Calculated properties

Formula	System	Method	Remark	Result
amorphous phase of In-Ga-Zn-O with 3:1:1 cation stoichiometry	O atom (bonded to 1 In and 3 Zn; 3.74 Å from the defect) at interstitial H (charge -1; as a hydroxyl; nearest metals In at 2.3 Å, Zn at 2.3 Å, Zn at 2.6 Å, In at 2.7 Å and In at 2.8 Å)	r²SCAN	not checked against measurements; a learned potential made the glass; it may ionize in a larger cell; metals trap two of the electrons, and in HSE06 such forms are almost never as stable as charge +1; without the cell's charged background, about 0.2 eV higher per unit of positive charge; with the core hole its sign may differ	initial-state O 1s core-level shift (CLS) from the mean O binding energy in the defect-free film 0.09 eV; ΔE_B(O 1s, initial state) with respect to the same site in the defect-free cell 0.27 eV
amorphous phase of In-Ga-Zn-O with 2:1:3 cation stoichiometry	O atom (bonded to 1 In and 3 Zn; to 1 In and 2 Zn without the defect; 3.05 Å from the defect) at interstitial H (charge -1; as H on metal; nearest metals Zn at 1.5 Å, Zn at 1.8 Å, Zn at 1.9 Å, Zn at 2.9 Å and Zn at 3.4 Å)	r²SCAN	not checked against measurements; a learned potential made the glass; usually not the lowest form at this charge; includes a lasting rearrangement of the glass; without the cell's charged background, about 0.2 eV higher per unit of positive charge; with the core hole its sign may differ	initial-state O 1s core-level shift (CLS) from the mean O binding energy in the defect-free film 0.21 eV; ΔE_B(O 1s, initial state) with respect to the same site in the defect-free cell 0.41 eV
amorphous In-Ga-Zn oxide (In:Ga:Zn = 3:2:1)	O atom (bonded to 2 In and 2 Ga; 3.32 Å from the defect) at an O vacancy holding one H (charge +1; as H on metal; the missing O was bonded to 1 In, 1 Ga and 1 Zn; nearest metals Ga at 1.8 Å, In at 2.1 Å, Zn at 2.3 Å, Ga at 3.1 Å and In at 3.7 Å)	r²SCAN	not checked against measurements; a learned potential made the glass; without the cell's charged background, about 0.2 eV higher per unit of positive charge; with the core hole its sign may differ	initial-state O 1s core-level shift (CLS) from the mean O binding energy in the defect-free film 0.61 eV; ΔE_B(O 1s, initial state) with respect to the same site in the defect-free cell 0.29 eV
amorphous Ga-Zn oxide (Ga:Zn = 2:1)	O atom (bonded to 2 Ga and 1 Zn; 2.66 Å from the defect) at an O vacancy holding two H (charge 0; as two H on metals; the missing O was bonded to 2 Ga and 1 Zn; nearest metals Ga at 1.7 Å, Ga at 1.9 Å, Zn at 2.0 Å, Zn at 3.0 Å and Ga at 3.1 Å)	r²SCAN	not checked against measurements; a learned potential made the glass; with the core hole its sign may differ	initial-state O 1s core-level shift (CLS) from the mean O binding energy in the defect-free film -0.39 eV; ΔE_B(O 1s, initial state) with respect to the same site in the defect-free cell -0.05 eV
non-crystalline Ga-Zn oxide of metal composition Ga:Zn = 1:1	O atom (neighbours Zn at 1.94 Å (which has 4 O), Ga at 1.98 Å (6 O), Zn at 2.07 Å (5 O), Ga at 2.11 Å (5 O); 2.52 Å from the defect) at interstitial H (charge -1; as H on metal; nearest metals Ga at 1.6 Å, Zn at 2.1 Å, Ga at 2.9 Å, Zn at 3.0 Å and Zn at 3.3 Å)	r²SCAN	not checked against measurements; a learned potential made the glass; usually not the lowest form at this charge; without the cell's charged background, about 0.2 eV higher per unit of positive charge; with the core hole its sign may differ	initial-state O 1s core-level shift (CLS) from the mean O binding energy in the defect-free film -0.65 eV; ΔE_B(O 1s, initial state) with respect to the same site in the defect-free cell -0.64 eV
am-In₂O₃	O atom (bonded to 4 In; 2.68 Å from the defect) at an O vacancy (charge +2; the missing O was bonded to 4 In; nearest metals In at 2.3 Å, In at 2.5 Å, In at 2.5 Å, In at 2.7 Å and In at 3.7 Å)	r²SCAN	not checked against measurements; a learned potential made the glass; without the cell's charged background, about 0.2 eV higher per unit of positive charge; with the core hole its sign may differ	initial-state O 1s core-level shift (CLS) from the mean O binding energy in the defect-free film 0.76 eV; ΔE_B(O 1s, initial state) with respect to the same site in the defect-free cell 0.32 eV
non-crystalline In-Ga oxide of metal composition In:Ga = 1:5	O atom (neighbours Ga at 1.83 Å (which has 4 O), Ga at 1.86 Å (4 O), In at 2.15 Å (6 O)), defect-free, melt-quenched sample 6	r²SCAN	not checked against measurements; a learned potential made the glass	initial-state O 1s core-level shift (CLS) from the mean O binding energy in the defect-free film 0.16 eV